Simulation summary

## orthorhombic NbNH (Pmn21)
SevenNet-0 (machine-learned potential) results
VRH shear modulus G: 55.65 GPa
isotropic Young's modulus in the Voigt–Reuss–Hill (VRH) scheme: 151.1 GPa
νH: 0.358
isotropic aggregate VP: 6.348 km s⁻¹
polycrystalline transverse sound velocity: 2.988 km s⁻¹
Debye temperature ΘD from the average sound velocity: 471.4 K